Computed values

the reaction SiFCH3* → SiCH3* + F* on Si-terminated Mo3Si(110) was studied in rev-vdW-DF2, where its stretched Si-F bond length in the TS geometry (bond breaking) equals 1.79 Å, its magnitude of the TS imaginary frequency with the slab atoms held fixed equals 90 cm^-1, its net atomic Bader charges summed over the adsorbate in the transition state equals -0.36 e and its zero-point energy contribution to the forward activation barrier equals -0.02 eV.
scission of SiF3N(CH3)2* into SiF2N(CH3)2* and F* on Si-terminated MnP-type RhSi(011) (cell axes ordered b < a < c) was studied in rev-vdW-DF2 (remark: the saddle is mainly another motion than the bond's breaking), where its stretched Si-F bond length in the TS geometry (bond breaking) equals 1.64 Å, its magnitude of the TS imaginary frequency with the slab atoms held fixed equals 64 cm^-1, its net atomic Bader charges summed over the adsorbate in the transition state equals -0.35 e and its zero-point energy contribution to the forward activation barrier equals -0.02 eV.
Within rev-vdW-DF2, dissociation of adsorbed SiClF2 into SiClF* and F* on Si-terminated t-WSi2(112) (tetragonal) (remark: the surface itself rearranges) is found to have a stretched Si-F bond length in the TS geometry (bond breaking) of 2.18 Å, a magnitude of the TS imaginary frequency with the slab atoms held fixed of 55 cm^-1, a net atomic Bader charges summed over the adsorbate in the transition state of -0.76 e and a zero-point energy contribution to the forward activation barrier of -0.03 eV.
Within rev-vdW-DF2, SiFN(CH3)2(a) → SiN(CH3)2(a) + F(a) on NiSi(111)-Ni/Si is found to have a stretched Si-F bond length in the TS geometry (bond breaking) of 1.72 Å, a magnitude of the TS imaginary frequency with the slab atoms held fixed of 37 cm^-1, a net atomic Bader charges summed over the adsorbate in the transition state of -0.12 e and a zero-point energy contribution to the forward activation barrier of -0.04 eV.
dissociation of adsorbed SiF2I2 into SiFI2* and F* on Si-terminated t-MoSi2(112) (tetragonal) was studied in rev-vdW-DF2, where its stretched Si-F bond length in the TS geometry (bond breaking) equals 1.87 Å, its magnitude of the TS imaginary frequency with the slab atoms held fixed equals 125 cm^-1, its net atomic Bader charges summed over the adsorbate in the transition state equals -0.65 e and its zero-point energy contribution to the forward activation barrier equals -0.05 eV.
the elementary step SiF2I* + * → SiFI* + F* on NbSi2(10-12) with Si termination was studied in rev-vdW-DF2, where its stretched Si-F bond length in the TS geometry (bond breaking) equals 2.27 Å, its magnitude of the TS imaginary frequency with the slab atoms held fixed equals 127 cm^-1, its net atomic Bader charges summed over the adsorbate in the transition state equals -0.88 e and its zero-point energy contribution to the forward activation barrier equals -0.03 eV.
Within rev-vdW-DF2, splitting of chemisorbed SiF2N(CH3)2 into adsorbed SiFN(CH3)2 and a fluorine adatom on Si-terminated C54-type TiSi2(111) is found to have a stretched Si-F bond length in the TS geometry (bond breaking) of 2.02 Å, a magnitude of the TS imaginary frequency with the slab atoms held fixed of 67 cm^-1, a net atomic Bader charges summed over the adsorbate in the transition state of -0.69 e and a zero-point energy contribution to the forward activation barrier of -0.05 eV.
the elementary step SiF2I* + * → SiFI* + F* on TaSi2(10-12) with Si termination was studied in rev-vdW-DF2, where its stretched Si-F bond length in the TS geometry (bond breaking) equals 2.28 Å, its magnitude of the TS imaginary frequency with the slab atoms held fixed equals 118 cm^-1, its net atomic Bader charges summed over the adsorbate in the transition state equals -0.89 e and its zero-point energy contribution to the forward activation barrier equals -0.03 eV.